MoNbSe2Te2 (P3m1) was studied in HISS, where its density of states within about 0.2 eV of the Fermi level equals 0.472 states/eV per atom.
Within TPSSh, monoclinic Ag2CdGeSSe3 (Cm, monoclinic) is found to have a theoretical band gap of 0.86 eV.
Within MS-B86bl, cubic Nb3Se (Pm-3n, cubic) is found to have a volume of 16.8 Å³ per atom.
Within r2SCAN, Ni3Sn-type Ti3In (-0.5% (0001) biaxial strain) is found to have a lattice constant a of 5.873 Å, a lattice constant c of 4.788 Å, a density of 6.001 g/cm³, a mean distance to the nearest neighbour of 2.925 Å, a shortest distance from Ti to its first shell of neighbours of 2.921 Å and a longest distance from Ti to its first shell of neighbours of 2.952 Å. In the lab, unstrained Ti3In (Ni3Sn type, P63/mmc) shows a = 5.85 Å.
Within PBEsol, WAlO4 (C2/m) (-1.2% biaxial strain in the (001) plane) (remark: doubtful) is found to have a hole mass (harmonic mean over directions) of 4.771 m_e.
Within PET-OMat-S (machine-learned potential), VRuCoPt (Pmmm) (remark: without LO-TO splitting) is found to have a highest zone-center phonon of 235 cm⁻¹.
Within HSE06, hexagonal Ba2PtIrSb2 (P-6m2, hexagonal) (remark: without LO-TO splitting) is found to have a highest zone-center phonon of 193 cm⁻¹.
orthorhombic Cs2PtBi2 (Cmcm, orthorhombic) (fixed Cs2PtSb2 cell) was studied in PBEsol, where its elastic Debye temperature equals 100.6 K.